According to revTPSS, ordered IrSbSe0.75S0.25 (R3) (remark: doubtful: it includes the strain energy of another functional's geometry) has an energy of mixing from IrSbSe and IrSbS in the P213 structure of 7.875 meV/atom.